First-principles data

Compound; Case; Functional; Remark; Result
m-HfO2 (110) slab in vacuum (P21/c, 8 cation layers); 3 HCl(ads) per side per cell, cell area 38 Å²; r2SCAN+rVV10; not checked against measurements; "surface energy σ (mean of both faces, relative to the crystal and free HCl at 0 K) -0.16 J/m²; ΔE vs. bulk m-phase (P21/c) and free HCl at 0 K -47.5 meV per cation; E_ads per HCl on the clean slab (negative if exothermic) -1.624 eV"
m-ZrO2 (111) slab in vacuum (P21/c, 5 cation layers); F substituted for O at 2 F per O, 1 O replaced per 49 Å² on each face; r2SCAN+rVV10; not checked against measurements; "surface energy σ (mean of both faces, relative to the crystal and free HF and H2O at 0 K) 0.78 J/m²; energy measured from bulk monoclinic (P21/c) and reservoirs of free HF and H2O at 0 K 239.5 meV per cation; ΔE per O → 2 F exchange vs. the bare slab (HF in, H2O out, negative if favorable) -2.429 eV; magnitude of the vacuum-level offset between the two faces 0.00 eV; IP − IP_bare (each from the bulk valence band edge and averaged over both faces) 0.72 eV"
free-standing (100) slab of nonpolar orthorhombic (Pbcn) Hf0.5Zr0.5O2 with 6 cation layers; Miller indices referred to a 4.9 × 5.7 × 5.2 Å cell, alternating Hf and Zr planes, clean surface; HSE06 on r2SCAN+rVV10 geometries; not checked against measurements; "surface energy σ (mean of both faces) 1.88 J/m²; energy difference E − E_m (m: bulk monoclinic P21/c phase) 664.3 meV per cation; bulk energy of the parent phase with respect to monoclinic P21/c bulk 84.1 meV per cation; magnitude of the vacuum-level offset between the two faces 0.00 eV"
freestanding ZnO thin film with (100) surfaces and 5 cation layers derived from the Fm-3m rocksalt structure; pristine surface; one-shot HSE06 on r2SCAN+rVV10 orbitals and geometries; not checked against measurements; "surface energy σ (mean of both faces) 0.66 J/m²; energy relative to bulk wurtzite (P63mc) 406.2 meV per cation; energy of the crystal that it was cut from relative to the bulk wurtzite (P63mc) phase 256.7 meV per cation"
a free-standing (100) film of 6 cation layers cut from brookite (Pbca) TiO2; indexed on a 9.2 × 5.4 × 5.1 Å cell, with 4 H2O taken up on each face per 28 Å² cell; one-shot HSE06 on r2SCAN+rVV10 orbitals and geometries; the same calculation in r2SCAN+rVV10 missed its lab check; "surface energy σ (mean of both faces, relative to the crystal and free H2O at 0 K) -0.73 J/m²; E_ads per H2O on the clean slab (negative if exothermic) -0.742 eV"